Simulation summary

| Compound | Symmetry | Method | Hyperbolic spectral bandwidth Δ(ħω) [eV] | Mean ε2 over 800–2500 nm (interband only, no Drude term) |
|---|---|---|---|---|
| ZnPt2Mo | P4/mmm | r²SCAN | 0.00 | 58 |
| Ni5Zn2Al | I4/mmm | r²SCAN | 0.00 | 47 |
| Au3Sr2As | Fmmm | r²SCAN | 0.12 | 19 |
| In3Ir2Ti3 | P-62m | r²SCAN | 0.00 | 48 |
| LaMgAu4In2 | R-3m | r²SCAN | 0.00 | 47 |
| Pd2MgCa | P4/mmm | r²SCAN | 0.11 | 41 |
| ScFeOs | Imma | r²SCAN | 0.00 | 39 |
| Sr2Pd4In3Ge | P-4m2 | r²SCAN | 0.00 | 43 |
| YSc2MgCu4 | R-3m | r²SCAN | 0.00 | 43 |
| Ga2In2Ag7 | C2/m | r²SCAN | 0.00 | 60 |
| Pd7As2Te | I4/mmm | r²SCAN | 0.03 | 45 |
| Sn12YLa3 | P4/mmm | r²SCAN | 0.00 | 43 |